We ran WC on ordered Rb2KAs0.25P0.75 (space group Imm2) (remark: doubtful: it includes the strain energy of another functional's geometry) and found that its mixing enthalpy with respect to P63/mmc Rb2KAs and P63/mmc Rb2KP is 0.699 meV per atom.